Calculated properties

When monoclinic Sr3In4Al2(010) (space group C2/m) (7.3-Å-thick slab) is calculated with r2SCAN+D3(BJ)-ATM, the density of states within about 0.2 eV of the Fermi level is 0.691 states/eV per atom.

When a neutral Vac_Ga center in orthorhombic GaAlBAs3 (space group Imm2) (relative to the pure elements, supercell of 54 atoms) is calculated with hybrid DFT (HSE06) (remark: doubtful: it includes the strain energy of another functional's geometry), the formation energy is 3.01 eV.

When a freestanding sheet of monoclinic Zr2TiMoSe8 (space group C2/m) (2 layers thick) is calculated with OFR2, the work function is 5.23 eV.

We ran DFT (r2SCAN) on trigonal HfZrCN(11-20) (space group P3m1) (6.4-Å-thick slab) and found that its mean distance to the nearest neighbour is 2.144 Å, its distance between the film's outermost nuclei is 4.842 Å and its shortest distance between two atoms is 2.043 Å.